Formula; Space group; Functional; net magnetic moment μ [μB/atom]
Ba2IrSi5; Amm2; r²SCAN; 0.00